With PBEsol (partly with r²SCAN force constants) + T-matrix and Boltzmann transport, we obtain for Cd on Si's site in 4H-SiC (space group P63mc) (4H polytype, hexagonal (h) Si site, charge -2, no free-carrier scattering, averaged over directions) (remark: the same calculation in r2SCAN missed its lab check on dopants that give free carriers; the defect's scattering is probably a little low; from a small supercell, whose images affect the defect strongly) a lattice thermal conductivity at 300 K (1e17 defects/cm³) of 418 W/(m K), a lattice thermal conductivity at 300 K (1e18 defects/cm³) of 382 W/(m K), a lattice thermal conductivity at 300 K (1e19 defects/cm³) of 294 W/(m K) and a lattice thermal conductivity at 300 K (1e20 defects/cm³) of 152 W/(m K).